DFT results

crystal	space group	system	theory	remark	result
TaV4WC6	P-6	-	DFT-PBE	-	density of states within about 0.4 eV of the Fermi level 0.843 states/eV per atom
Ti2AlN MAX phase	-	In-on-Al substitution (In_Al), site fraction 1/8	DFT-PBE	-	density of states within about 0.4 eV of the Fermi level 0.464 states/eV per atom
In	Im-3m	substitutional Cd impurity (Cd_In), site fraction 1/32	DFT-PBE	doubtful	density of states within about 0.4 eV of the Fermi level 0.506 states/eV per atom
Li2CdPb	Fm-3m	Mg substituting for Cd, 1 in 8	PBE+D3(BJ)	doubtful	density of states within about 0.4 eV of the Fermi level 0.260 states/eV per atom
AuIn2	Fm-3m	Pd substituting for Au, 1 in 8	DFT-r2SCAN	doubtful	density of states within about 0.4 eV of the Fermi level 0.301 states/eV per atom
HfTaNb2N4	Pmm2	neutral Hf vacancy (V_Hf), 32-site supercell	vdW-DF-C09	-	density of states within about 0.4 eV of the Fermi level 0.299 states/eV per atom
SnHgSeTe	Pm	In-on-Hg substitution (In_Hg) (next to 1 Se and 5 Te), -1.6% biaxial strain in the (100) plane ({100} in the parent tetragonal cell), 1/8 doping	DFT-r2SCAN	-	density of states within about 0.4 eV of the Fermi level 0.301 states/eV per atom
RuBr3	P63/mcm	neutral Ru vacancy (V_Ru), biaxial ε∥ = +1.2% on (0001), 24 atoms/cell	PW91	doubtful	density of states within about 0.4 eV of the Fermi level 0.858 states/eV per atom
Mg3Sn	P63/mmc	-	DFT-r2SCAN	-	density of states within about 0.4 eV of the Fermi level 0.373 states/eV per atom
fluorite EuF2	-	-	LAK	-	density of states within about 0.4 eV of the Fermi level 0.167 states/eV per atom; spin polarisation near the Fermi level 90.26 %; largest spin moment on one atom 6.497 μB
HfTe2	P-3m1	In-on-Hf substitution (In_Hf), site fraction 1/9	r2SCAN+rVV10	-	density of states within about 0.4 eV of the Fermi level 0.250 states/eV per atom
Ti2GaC MAX phase	P63/mmc	B-on-C substitution (B_C), x_B = 25%	revPBE	-	density of states within about 0.4 eV of the Fermi level 0.457 states/eV per atom
TiNiCd	P-62m	neutral Ni vacancy (V_Ni) (next to 3 Cd, 2 Ni and 6 Ti), 27-site supercell	DFT-r2SCAN	-	density of states within about 0.4 eV of the Fermi level 0.924 states/eV per atom
Sn2Pt2S2SbSe5	P3m1	middle dopant pair	DFT (LDA)	-	density of states within about 0.4 eV of the Fermi level 0.342 states/eV per atom
ordered Hf0.5Zr1.5Au3In3	I-42m	Sn-on-In substitution (Sn_In) (next to 4 Au, 2 Hf, 4 In and 2 Zr), x_Sn = 8.33%	DFT-PBE	-	density of states within about 0.4 eV of the Fermi level 0.605 states/eV per atom
Mo2GaC MAX phase	-	neutral C vacancy (V_C), 32-site supercell	DFT-r2SCAN	-	density of states within about 0.4 eV of the Fermi level 0.494 states/eV per atom
CoS2	Pa-3	Se substituting for S, 12.5% Se	DFT-r2SCAN	-	density of states within about 0.4 eV of the Fermi level 0.310 states/eV per atom; spin polarisation near the Fermi level 99.84 %; largest spin moment on one atom 1.181 μB
Ga3N2P	P63mc	C-on-N substitution (C_N) (site 1 of 2), x_C = 25%	DFT-PBE	-	density of states within about 0.4 eV of the Fermi level 0.133 states/eV per atom
ordered W0.5Mo0.5Si2	Imma	-	r2SCAN+SOC	-	density of states within about 0.4 eV of the Fermi level 0.094 states/eV per atom
Al3Ag	Pm-3m	-	DFT-r2SCAN	-	density of states within about 0.4 eV of the Fermi level 0.334 states/eV per atom
IrCo2NiSi4	Pm	-	DFT-PBEsol	-	density of states within about 0.4 eV of the Fermi level 0.381 states/eV per atom
GeSi2C2Sn	P3m1	neutral Sn-on-Ge antisite, 24-atom cell	DFT-PBE	-	density of states within about 0.4 eV of the Fermi level 0.171 states/eV per atom
aurostibite (AuSb2)	-	-	DFT (LDA)	-	density of states within about 0.4 eV of the Fermi level 0.398 states/eV per atom
Ag5In3	P-3m1	Zn-on-Ag substitution (Zn_Ag) (site 2 of 3), site fraction 1/20	DFT-PBE	-	density of states within about 0.4 eV of the Fermi level 0.339 states/eV per atom
SrGa2	P6/mmm	La substituting for Sr, 1 in 8	DFT-PBE	-	density of states within about 0.4 eV of the Fermi level 0.481 states/eV per atom
TaWS2Se2	P-6m2	-	DFT (LDA)	doubtful: the average over energy may be far from the value at the Fermi level itself, and can even change the other way	density of states within about 0.4 eV of the Fermi level 0.366 states/eV per atom
Fe2CoNi3O8	R-3m	-	rSCAN	doubtful	density of states within about 0.4 eV of the Fermi level 0.345 states/eV per atom; spin polarisation near the Fermi level 69.78 %
Ti5Si3	P63/mcm	Ge-on-Si substitution (Ge_Si), x_Ge = 16.7%	rSCAN	-	density of states within about 0.4 eV of the Fermi level 0.647 states/eV per atom
CrWMo2As4I4	-	free-standing 2D crystal	optB88-vdW	-	density of states within about 0.4 eV of the Fermi level 0.498 states/eV per atom; spin polarisation near the Fermi level 8.91 %; largest spin moment on one atom 1.103 μB
ordered W0.5Mo0.5N	P63/mmc	-	DFT-r2SCAN	-	density of states within about 0.4 eV of the Fermi level 0.395 states/eV per atom
GaAl5As2P4	Cm	-	DFT-r2SCAN	-	density of states within about 0.4 eV of the Fermi level 0.167 states/eV per atom
ordered Hf0.5Ti0.5N	P4/mmm	Nb-on-Hf substitution (Nb_Hf), site fraction 1/8	DFT-r2SCAN	-	density of states within about 0.4 eV of the Fermi level 0.385 states/eV per atom